Computed values

- Ge4SeS3 [No. 2], cadmium incorporated on the germanium sublattice (CdGe), atomically ordered alloy, substitution at the 2i Wyckoff site, 3 neighbouring S atoms, average site–S distance 2.44 Å: r²SCAN+rVV10 with HSE06 band edges (remark: a further charge may be stable) only stable charge state 0.00 e
- MgZn3Se4 [P-43m], O on Se's site, an ordered alloy: r²SCAN with HSE06 band edges only stable charge state 0.00 e
- α-bismuth selenide, gadolinium incorporated on the bismuth sublattice (GdBi): DD-RSH-CAM (remark: this method missed its lab check) only stable charge state 0.00 e
- ZnMgSe2 [No. 115], calcium incorporated on the zinc sublattice (CaZn), atomically ordered alloy: r²SCAN+rVV10 with HSE06 band edges only stable charge state 0.00 e
- rhombohedral BaTiO3 [R3m], Si on Ti's site: r²SCAN with HSE06 band edges (remark: a further charge may be stable) only stable charge state 0.00 e
- rhombohedral indium monoselenide, platinum at an interstitial site (Pt(i)): HSE06 (remark: a lower state may be missing; this method missed its lab check) only stable charge state 0.00 e
- 2H-molybdenum diselenide, argon at an interstitial site (Ar(i)): r²SCAN+rVV10 with HSE06 band edges (remark: a lower state may be missing) only stable charge state 0.00 e
- MgZn7Se8 [F-43m], Be on Zn's site, an ordered alloy, on the 24g site with 4 Se neighbours at a mean 2.46 Å: r²SCAN with HSE06 band edges only stable charge state 0.00 e